Simulation summary

Crystal & Space group & Method & Conduction-band effective mass [m_e] \\
\hline
rhombohedral LaH$_{2}$Br & No. 166 & r²SCAN+rVV10 & 2.60 \\
cubic Ba$_{2}$NdSbO$_{6}$ & No. 225 & r²SCAN & 0.40 \\
orthorhombic HgGeSe & No. 31 & r²SCAN+rVV10 & 0.24 \\
triclinic C$_{15}$H$_{16}$F$_{3}$NO$_{4}$ & No. 2 & r²SCAN+rVV10 & 3.30 \\
monoclinic C$_{16}$H$_{12}$Cl$_{2}$OS & No. 4 & r²SCAN+rVV10 & 16.00 \\
rhombohedral Ca$_{4}$N$_{2}$HBr & No. 166 & r²SCAN & 0.94 \\
KTiSn2Cl8 & P2/m & r²SCAN+U+rVV10 & 2.40 \\
orthorhombic Ga$_{2}$CrSbO$_{8}$ & No. 65 & r²SCAN+U & 3.60 \\